We ran r2SCAN+rVV10 on P2OSF4 [P21/m] and found that its net magnetic moment μ is 0.0 μ_B/atom.

We ran DFT-PBE on Ca2Pd9B5 [P3m1] and found that its net magnetic moment μ is 0.0 μ_B/atom.